- Sc2TaNbO8 [P1]: DFT (LDA) effective mass of electrons 1.40 m0
- Ga₃Al₂P₅ (gallium aluminum phosphide) [Cm]: PBE+D3(BJ) (remark: doubtful) effective mass of electrons 0.36 m0
- In₂SeS [R3m]: rVV10 effective mass of electrons 0.08 m0
- Au3NbSeS3 [R3m]: DFT-PBE effective mass of electrons 0.23 m0